InGaZnO₄ (amorphous, low density, 5.24 g/cm³), O atom (bonded to 2 Ga and 1 Zn at 1.80 to 1.91 Å), defect-free quenched configuration #2
functional: LAK on r2SCAN geometries
remark: such values missed their lab check; a learned potential made the glass
nuclear quadrupole coupling constant C_Q of ¹⁷O: 5.11 MHz